Calculated properties

Calculations on intermetallic UAgGa [P6_3/mmc] with LDA (remark: doubtful: it includes the strain energy of another functional's geometry) yield a formation energy of 0.07 eV per atom.
Calculations on X2-Sc2SiO5 [C2/c] (+1.5% biaxial strain in the (001) plane, other dimensions held) with PBEsol yield a calculated band gap of 4.45 eV.